DFT results

Compound; Symmetry; System; Theory; Remark; Highest-frequency Γ mode without LO–TO splitting [cm^-1]
LaScO₃ (lanthanum scandate); P3m1, trigonal; -; SevenNet-0 (machine-learned potential); without LO-TO splitting; 589
ordered CoGa₀.₅Al₀.₅; P4/mmm, tetragonal; +2% biaxial strain in the (110) plane; PBE; without LO-TO splitting; 338